Computed values

Formula; Space group; System; Theory; Formation energy from competing phases (BEEF-vdW) [meV per atom]
CsRuCuAs2; I-4m2; compare: mixture; BEEF-vdW against the same mixture; 72
LiMg2Ga3; Cmmm; compare: mixture; BEEF-vdW against the same mixture; 0.0